Formula	Space group	Method	Remark	Wavenumber of the lowest-lying optical phonon at the Brillouin zone centre (negative if imaginary) [cm^-1]
rhombohedral In5N2As2Sb	R3m, #160	PET-OMAD-S (machine-learned potential)	-	24.04
trigonal CsRhSe2	P-3m1, #164	SevenNet-0 (machine-learned potential)	-	45.57
orthorhombic Y2Ge5	Pmmn, #59	PBEsol	-	47.40
orthorhombic ScAgTe2O8	Cmmm, #65	MACE-MPA-0 (machine-learned potential)	-	53.99
CaPtGe	Imm2	PBEsol	-	77.42
tetragonal SrCa2Au3	P4/mmm, #123	PBEsol	-	46.49
monoclinic Ca2MnBr6	C2/m, #12	rVV10	-	30.04
Cd3ZnS2Te2	P3m1	PBEsol	-	23.36
monoclinic ZnSnAsSb	Cc, #9	PBEsol	-	49.28
tetragonal V2Ir3Al	P4/mmm, #123	PBEsol	-	79.07
orthorhombic Rh2Pt	Pnma, #62	PET-OMat-S (machine-learned potential)	-	82.47
CaFeC	P4/nmm	MACE-MPA-0 (machine-learned potential)	-	110.1
tetragonal MnIr2Al3	P4/mmm, #123	PBEsol	-	98.99
trigonal ZrGe2O6	P-31m, #162	PBEsol	-	172.3
tetragonal Hf4CN	I41md, #109	PET-MAD-S 1.6 (machine-learned potential)	-	31.05
tetragonal CrPd4Au4	I4/mmm, #139	MACE-MPA-0 (machine-learned potential)	not the ground state	73.22
hexagonal CoPdNi2	P-6m2, #187	SevenNet-0 (machine-learned potential)	-	62.21
hexagonal Mg3La3PdAu2	P-62m, #189	PBEsol	-	65.15
orthorhombic GaAlSb2	Pmn21, #31	PET-OMat-S (machine-learned potential)	-	43.86
hexagonal Mg2Ni3As	P63/mmc, #194	PET-OMat-S (machine-learned potential)	-	95.44
tetragonal AgZnGa	I4mm, #107	PET-OMAD-S (machine-learned potential)	-	104.8
monoclinic BaCF	C2/m, #12	PBEsol	-	54.19
cubic Ca2AgIn	Fm-3m, #225	MACE-MPA-0 (machine-learned potential)	-	41.94
monoclinic ZrGa2Al3	C2/c, #15	PET-MAD-S 1.6 (machine-learned potential)	-	65.20
rhombohedral BiInF6	R-3, #148	PET-MAD-S 1.6 (machine-learned potential)	doubtful: it relaxed to a cell whose proportions differ from the given one's by over 8%	74.13
orthorhombic Ba2Cu3O5	Immm, #71	MACE-MPA-0 (machine-learned potential)	-	59.63
tetragonal CaPtZnAl2	I4mm, #107	PBEsol	-	98.89
monoclinic RbAgHgTe2	C2/m, #12	PET-OMAD-S (machine-learned potential)	-	17.71
Ta6WMo5	Immm	EAM (force field)	-	82.40
rhombohedral InGa4P4As	R3m, #160	PET-OMat-S+D3(BJ) (machine-learned potential)	-	42.45
rhombohedral K2AgNiBr6	R-3, #148	PBEsol	-	15.03
KBiSeTe	R3m	PBEsol	-	69.23